Task: estimate the DFT (r2SCAN) result for a thin (110)-oriented layer of CaCuBi intermetallic (thickness of about 9 Å, with substitution of the outermost Ca by Mg).
Answer: IP 4.07 eV

Q: What does DFT (PBEsol) give for Hf2NbAg intermetallic (P4/mmm, tetragonal)?
A: The bulk modulus B is 128 GPa.

Task: estimate the DFT (r2SCAN) result for the (110) surface of PdAu8 intermetallic (I4/mmm, tetragonal) (12.2 Å thick film).
Answer: work function φ 5.14 eV

Q: What does hybrid DFT (HSE06) give for a neutral Pd vacancy (5-fold site) in Pd5Sn7 (I4mm) (36-atom cell, Sn-rich) (remark: doubtful: it includes the strain energy of another functional's geometry)?
A: The ΔEf is 0.38 eV.

Q: What does DFT (PBEsol) give for a neutral Sn-on-Ga antisite in Au3InGaSn intermetallic (P21/m, monoclinic) (cell size N_atoms = 24)?
A: The density of states N(E) averaged over approximately EF ± 0.4 eV is 0.338 states/eV per atom.

Task: estimate the BEEF-vdW result for a sheet of Hf2ZrV2Se10 (C2/m) (2 layers).
Answer: density of states N(E) averaged over approximately EF ± 0.2 eV 0.471 states/eV per atom and max. atomic spin moment ms 1.297 Bohr magnetons

Task: estimate the vdW-DF-cx result for the beryllium cadmium selenide BeCdSe2 (I-42d, tetragonal) (remark: doubtful: it includes the strain energy of another functional's geometry).
Answer: E_f -0.66 eV per atom

Task: estimate the DFT-LDA result for the (11-20) surface of InAl2NAs2 (P3m1, trigonal) (3.9 Å thick film).
Answer: E_vac − E_CBM 3.90 eV